Simulation summary

La/P co-doped tetragonal HfO2 (P42/nmc) with 9.38% La and 9.38% P on the cation sites (stress-free, Hf26La3P3O64 SQS supercell, one configuration) was studied in HSE06 on r2SCAN+rVV10 geometries (remark: not checked against measurements; the tetragonal cell is distorted, and is tetragonal only on average), where its calculated energy gap (counting any defect levels) equals 5.83 eV. Within DD-r2SCAN, Ir replacing Al in w-aluminium nitride (spin magnetic moments of 3 and 2 μB in charge states -1 and -2, respectively) (remark: such values missed their lab check) is found to have a vertical PL energy, conduction band electron captured by the defect at q = -1 of 0.83 eV, a vertical excitation energy from the defect level to the CBM, initial charge state -2 of 2.83 eV, a vertical photoluminescence energy for hole capture at charge -2 of 3.82 eV and a vertical photoionization energy for hole emission from charge state -1 of 5.82 eV. the reaction Ir(EtCp)(chd)* → Ir(cyclo[CH2CHCHCHCHCH])(EtCp)* + H* on Ir(211) precovered with 7.7 NH per nm² (1.82 nm² cell, chd: 1,3-cyclohexadiene) was studied in optB88-vdW//rev-vdW-DF2 (remark: the same calculation in rev-vdW-DF2 missed its lab check on clean surfaces' barriers), where its E_TS relative to the gas-phase reactant equals -1.04 eV. One impact of a neutral 5 eV F atom on Br-terminated Si(100)-(2×1) (one Br per dimer atom) (incident along the surface normal, on a trajectory passing 0.93 Å from the Br atom 2.1 Å above the top and 0.70 Å from the Si atom at the top, substrate at 0 K) was studied in r2SCAN molecular dynamics (remark: one trajectory, not a mean), where its kinetic energy of the retained atoms at the end of the 542 fs run equals 1.45 eV, its change in potential energy ΔU at the end of the trajectory, t = 542 fs equals 1.42 eV and its cumulative energy removed by heat-bath damping at the end of the run (t = 542 fs) equals 0.72 eV. hexagonal Laves phase Os2Y was studied in RPBE (remark: not checked against measurements; the lattice has imaginary phonons at 295 K in one or more functionals), where its squared Drude plasma frequency (ħω_p)² along a equals 12.4 eV² and its (ħω_p,c)² equals 22.7 eV². Within r2SCAN+rVV10, the short-circuited TiN(111)/Pca2_1-ZrO2(001)/TiN(111) heterostructure with each electrode terminated by its Ti plane (8 cation planes thick, rock-salt TiN strained to fit the film, abrupt single-domain model, polarization counted from cubic fluorite, with 1/2 O removed and 1/2 F added for each outermost cation at its top interface, polarized away from the top interface, at the interface that the polarization points toward) (remark: not checked against measurements; the film reconstructed here) is found to have a surface density of contacts between the film's O and the electrode's Ti of 22.5 per nm², a min. contact length (film O to electrode Ti) of 2.01 Å, an average O(film)–Ti(electrode) contact distance of 2.15 Å, a surface density of contacts between the film's Zr and the electrode's Ti of 23.8 per nm², a min. contact length (film Zr to electrode Ti) of 2.74 Å and an average Zr(film)–Ti(electrode) contact distance of 3.24 Å. Within harmonic transition-state theory on RPBE//rev-vdW-DF2, adsorbed CH3OH splitting into adsorbed CH3 and OH on Ru(10-15) predosed with 1.8 (Cp) per nm² (cell cross-section 1.69 nm^2) is found to have a log10 of the forward rate constant in s⁻¹ at 200 °C of -3.8, a log10 of the forward rate constant in s⁻¹ at 300 °C of -1.0, a log10 of the forward rate constant in s⁻¹ at 400 °C of 1.0, a log10 of the backward rate constant in site⁻¹ s⁻¹ at 300 °C and unit coverages of -13.0 and a log10 γ (reaction probability per gas-phase collision with the surface, no blocking by the layer, 300 °C) of -16.1. a single Pt adatom on graphene under 1.5% of biaxial tension was studied in rev-vdW-DF2 (remark: the same calculation in r2SCAN+rVV10 missed its lab check on metal adatoms), where its atomic adsorption energy with respect to the isolated atom (negative means binding) equals -1.962 eV. Within HSE06-D3(BJ)//r2SCAN+rVV10, the ligand transfer Cl* + Htfac → tfac* + HCl (tfac = trifluoroacetylacetonate), which hands tfac to a top Hf atom (originally bonded to 4 O and 3 Cl) on chlorine-terminated m-HfO2(-111) with a Cl surface density of 9.2 nm⁻² (1.31 nm^2 surface supercell) (remark: not checked against measurements; includes the strain of a crowded layer) is found to have a pre-reaction adsorption energy, negative for a bound state of -0.58 eV. the SnS2/Ga2Se3 heterobilayer with polar α-In2Se3-type Ga2Se3 (1×1/1×1 stacking, polar layer strained to match, polarization pointing toward SnS2 on its tetrahedral side) was studied in HSE06-D3(BJ) on r2SCAN+rVV10 geometries (remark: not checked against measurements; rough, as the gap is nearly or fully closed), where its out-of-plane electrostatic potential difference Δφ, vacuum above minus below equals 1.386 V. Within PBEsol (partly with r2SCAN force constants) + T-matrix and Boltzmann transport, C replacing Te in zinc blende ZnTe (charge state -2, free-carrier scattering neglected, defect concentration 1 × 10²⁰ cm⁻³, T = 300 K, RTA) (remark: the same calculation in r2SCAN missed its lab check on dopants that give free carriers; the defect's scattering is probably a little low) is found to have a frequency up to which the spectral thermal conductivity integrates to 50% of κ_lat of 0.88 THz and a phonon mean free path at 50% cumulative thermal conductivity of 440 nm. An O atom (of a hydroxyl; neighbours Zn at 1.97 Å (which has 4 O), In at 2.12 Å (4 O), In at 2.49 Å (6 O); H at 0.975 Å; 0.97 Å from the defect) at interstitial H (charge +1; as a hydroxyl; nearest metals Zn at 2.4 Å, In at 2.6 Å, In at 2.9 Å, In at 3.1 Å and Ga at 3.2 Å) in amorphous InGaZnO4 of low density (5.24 g/cm³) was studied in r2SCAN with a full core hole (remark: such values missed their lab check; a learned potential made the glass), where its defect-induced shift of the same atom's O K-edge onset equals 2.70 eV and its O K-edge XAS centroid shift vs. the same atom in the defect-free structure equals 0.74 eV. the reaction Ta(cyclo[CCHCHCHCH])(CO)4* → Ta(CO)4* + cyclo[CCHCHCHCH]* on N-terminated ε-TaN(10-11) was studied in rev-vdW-DF2 (remark: this method missed its lab check; an adsorbate's ring lies on the surface, and has nearly left its metal), where its activation energy from the adsorbed reactant equals 0.43 eV. Within optB86b-vdW on r2SCAN geometries, vacancy-mediated migration of W in cubic AlMo3 [Pm-3n, #223] (replacing molybdenum, with a molybdenum-site vacancy as its partner) (remark: the same calculation in r2SCAN missed its lab check) is found to have a diffusion activation energy at constant vacancy concentration of 3.36 eV. Within harmonic transition-state theory on r2SCAN+rVV10//rev-vdW-DF2, the surface reaction CHCHNCH_ads → CHCHN_ads + CH_ads on NiAl(100), Al termination (remark: the same calculation in rev-vdW-DF2 missed its lab check on barriers) is found to have a log10 of the forward rate constant in s⁻¹ at 200 °C of 6.4, a log10 of the forward rate constant in s⁻¹ at 300 °C of 7.6, a log10 of the forward rate constant in s⁻¹ at 400 °C of 8.4 and a log10 of the backward rate constant in site⁻¹ s⁻¹ at 300 °C and unit coverages of -3.9. Within binary-encounter-Bethe (BEB) theory on G0W0 levels//ωB97X-D3(BJ), gaseous C6H5F (name: fluorobenzene) (remark: not checked against measurements) is found to have a σ_ion (total, electron impact, 10 eV) of 0.136 Å², a σ_ion (total, electron impact, 12 eV) of 0.724 Å², a σ_ion (total, electron impact, 15 eV) of 1.93 Å², a σ_ion (total, electron impact, 20 eV) of 4.68 Å², a σ_ion (total, electron impact, 30 eV) of 9.17 Å² and a σ_ion (total, electron impact, 50 eV) of 13.1 Å². Within HISS, V_Si near the fully strained Si0.5Ge0.5/Si(001) heterointerface (4.8 Å into the Si from interface 1, at a site bonded to 4 Si, Fermi level at the VBM of Si0.5Ge0.5, against Si) (remark: one site in one model; a nearby site is lower; a lower state of another sort isn't counted; not checked against measurements) is found to have an E_f (q = +2) of 5.24 eV. a layer of F atoms adsorbed on the (111) surface of NiSi2 terminated by Si (5.9 F/nm²) was studied in r2SCAN+rVV10 on rescaled rev-vdW-DF2 geometries (remark: the same calculation in rev-vdW-DF2 missed its lab check on pure metals), where its ⟨E_ads⟩ per F, reference HF(g) − ½ H2(g), negative if exothermic equals -1.51 eV. Al(CH3)2Cl* → Al(CH3)2* + Cl* on F-precovered, Al-terminated RuAl(100) (13.0 F/nm²) (cell cross-section 1.07 nm^2) was studied in r2SCAN+rVV10//rev-vdW-DF2 (remark: the same calculation in rev-vdW-DF2 missed its lab check on clean surfaces' barriers; the layer rearranges into a higher form than its reference, and a lower one may exist; it binds differently on the clean surface), where its E_TS(covered) − E_TS(clean), both relative to the gas phase equals -0.01 eV. Within r2SCAN ΔSCF on r2SCAN+rVV10 geometries, an F atom (bonded to Ta, and to Si of the surface; one of 2 alike) of intact adsorbed TaF5 on CoSi2(111) (bare, Si-Co-Si termination) (surface coverage 0.91 nm⁻²) (remark: not checked against measurements; partly dissociated, with a bond stretched by over 18%) is found to have a ΔE_B(F 1s) + Φ(adsorbate-free surface), relative to the average over 5 F bonded to Ta in gaseous TaF5 of -2.35 eV, an initial-state part of the F 1s shift (relative to F bonded to Ta in gaseous TaF5, a mean over 5 such atoms, after adding the adsorbate-free surface's work function) of 0.36 eV and a final-state (screening) part of the F 1s shift (relative to F bonded to Ta in gaseous TaF5, a mean over 5 such atoms, after adding the adsorbate-free surface's work function) of -2.71 eV. A Ga atom (bonded to 6 O at 1.93 to 2.16 Å) in amorphous In-Ga oxide (In:Ga = 1:1) (defect-free, quenched sample 5) was studied in LAK on r2SCAN geometries (remark: such values missed their lab check; a learned potential made the glass), where its quadrupole interaction constant C_Q of the ⁷¹Ga nucleus equals 13.3 MHz. Within ωB97M-V/SMD//B3LYP-D4, the first transition state in the aqueous oxidation of the Si-Ge bond of Si(GeH3)2(OH)-GeH3 (a cluster model of SiGe) by H2O2 with F⁻ (3 further explicit waters, etchant at 1 mol/L, its parts already together, multistep oxidation; at this point: Si-O forms and H transfer) is found to have a Si(central)–Ge(leaving) Wiberg index of 0.92, an IAO atomic charge at the Si centre of 0.75 e, a charge of the departing Ge atom in the intrinsic atomic orbital basis of 0.17 e and a Wiberg index of the developing Si···O bond of 0.20. A complex of Al replacing In and Mo replacing In in bixbyite indium sesquioxide [Ia-3, #206] (charge +1, spin 1, on the In site with 6 O at a mean 2.18 Å and the In site with 6 O at a mean 2.19 Å, about C1 symmetry, nucleus: Al with 6 O at 1.94 to 2.15 Å, part of the defect, 3.3 Å from the atom with the most spin) was studied in r2SCAN on HSE06 geometries (remark: the isotropic part lacks core polarization), where its ²⁷Al isotropic hyperfine coupling constant equals 13.4 MHz and its b(²⁷Al) = (A_∥ − A_iso)/2 equals 0.81 MHz. the aqueous cleavage of the Zn-O bond of Zn(OH)(H2O)2-OZn(OH)(H2O)2 (a cluster model of an oxide of In, Ga, Zn or Sn, such as IGZO or ITO) by acetic acid (3 additional explicit waters, etchant concentration 1 mol/L, via initial coordination of the entering group to the metal) was studied in PBE0-D3(BJ)/SMD//B3LYP-D4 (remark: this method missed its lab check; includes the metal's uptake of water; the metal may hold too few waters; forms with a further bridge, which can be much lower, were left out), where its G(reactant complex) − G(separated reactants) at 25 °C equals -31.6 kJ mol⁻¹. a polar Pca2_1 Hf0.5Zr0.5O2(001) slab between the (111) faces of two molybdenum electrodes shorted together (8 cation monolayers, no alloy disorder, single-domain state, abrupt contacts to bcc Mo strained onto the film, P defined relative to centrosymmetric cubic fluorite) was studied in PBEsol on r2SCAN+rVV10 geometries (remark: not checked against measurements; the electrode is strained by up to 6.3%; an electrode reconstructed), where its through-thickness electric field in the film (positive along P, negative against it) equals 5.8 MV/cm. Within LAK on r2SCAN geometries, ZnO (P63mc) with Pb on 2.78% of the Zn sites (1.2×10²¹ cm⁻³) (periodic array of neutral dopants, at the undoped r2SCAN lattice, no spin-orbit coupling) (remark: not checked against measurements) is found to have a valence-band shift ΔE_v relative to the undoped crystal, aligned at the host cores of 0.016 eV, a retained spectral weight at the valence band maximum (VBM) of 93 % and an atom-projected weight of Pb at the valence band edge E_V of 0.1 %. N on C's site next to a vacancy of C in 3C-SiC [F-43m] (3C polytype, charge 0, Cs symmetry, atom: the defect's N, with 3 Si as neighbours) was studied in r2SCAN meta-GGA, where its largest eigenvalue of the on-site force-constant matrix (all other atoms held fixed) equals 26.2 eV/Å², its second-largest eigenvalue of the single-atom Hessian (all other atoms frozen) equals 25.2 eV/Å² and its lowest eigenvalue of the single-atom Hessian (all other atoms frozen) equals 10.4 eV/Å². An O atom (neighbours Ga at 1.84 Å (which has 3 O), Ga at 1.86 Å (4 O), Zn at 2.05 Å (5 O); 2.75 Å from the defect) at an O vacancy holding one H (charge 0; as H on metal; the missing O was bonded to 2 Ga and 1 Zn; nearest metals Ga at 1.7 Å, Ga at 1.9 Å, Zn at 2.6 Å, Ga at 3.0 Å and Ga at 3.2 Å) in amorphous In-Ga-Zn oxide (In:Ga:Zn = 1:2:1) was studied in LAK on r2SCAN geometries (remark: a learned potential made the glass; it may ionize in a larger cell; this form is never the stable one in HSE06), where its atomic s spin population ρ_s in the PAW sphere equals 0.005 electrons and its l = 1 projected spin population in the atom's PAW augmentation sphere equals 0.053 electrons. Within HSE06 on r2SCAN geometries, an H atom (neighbours Zn at 1.64 Å (which has 3 O), In at 1.93 Å (5 O), Zn at 2.19 Å (4 O); nearest O at 2.57 and 2.62 Å) at interstitial H (charge -1; as H on metal; nearest metals Zn at 1.6 Å, In at 1.9 Å, Zn at 2.2 Å, In at 3.2 Å and In at 3.2 Å) in non-crystalline In-Zn oxide of metal composition In:Zn = 1:1 (remark: such values missed their lab check, which had only other elements; a learned potential made the glass; usually not the lowest form at this charge) is found to have a ²H quadrupole coupling constant C_Q of 0.053 MHz and a quadrupolar asymmetry of 0.82. α-Ga2O3 (R-3c) with W on 1.56% of the Ga sites (6.5×10²⁰ cm⁻³) (periodic array of neutral dopants, at the undoped r2SCAN lattice, no spin-orbit coupling) was studied in TASK on r2SCAN geometries (remark: not checked against measurements), where its valence-band shift ΔE_v relative to the undoped crystal, aligned at the host cores equals -0.015 eV, its retained spectral weight at the valence band maximum (VBM) equals 98 %, its atom-projected weight of W at the valence band edge E_V equals 0.1 %, its spin splitting at the top of the valence band (E_minority − E_majority) equals 0.004 eV, its CBM shift upon doping, with host-core alignment equals 0.042 eV and its CBM spectral weight equals 99 %. CH3-precovered (7.8 nm⁻²), Si-terminated NbSi2(10-12) with adsorbed SiH2CH3 (cell cross-section 1.53 nm^2) was studied in rev-vdW-DF2 (remark: this method missed its lab check on clean surfaces; the surface itself rearranges; the layer rearranges into a higher form than its reference, and a lower one may exist; an adsorbed state may be short-lived; may include a further rebuilding of the surface), where its energy of formation from CH4(g), SiH4(g) and H2(g) equals 0.22 eV and its change in adsorption energy relative to the clean surface (positive = weaker binding) equals 1.07 eV. Within transition-state theory with Eckart tunneling on PBE0-D3(BJ)//ωB97X-D3(BJ), the gas-phase abstraction Ru(MeCp)2 + O → Ru(cyclo[C(CH2)CHCHCHCH])(MeCp) + OH (remark: not checked against measurements; a lower saddle may exist) is found to have a log10 k at 100 °C (high-pressure limit, k in cm³ molecule⁻¹ s⁻¹) of -10.3, a log10 k at 200 °C (high-pressure limit, k in cm³ molecule⁻¹ s⁻¹) of -10.6, a log10 k at 300 °C (high-pressure limit, k in cm³ molecule⁻¹ s⁻¹) of -10.8 and a log10 k at 400 °C (high-pressure limit, k in cm³ molecule⁻¹ s⁻¹) of -10.9.